[B3LYP-D4/C-PCM] intermediate for Ga-N bond breaking in aqueous H2SO4 etching of GaN (cluster model Ga(OH)2(H2O)-NHGa(OH)2(H2O)), 3 further explicit waters, etchant at 1 mol/L, its parts already together, a path on which the metal first binds the new group; at this point: with the bond whole and a new group other than water on the metal: Ga-N distance (bond to the leaving group) = 1.972 Å